DFT results

crystal  symmetry  system  functional  compression modulus [GPa]  experiment
CdSnO3  R-3  on the lattice of MgSnO3  DFT (PBEsol)  230  unstrained CdSnO3 (phase not stated): bulk modulus 185 GPa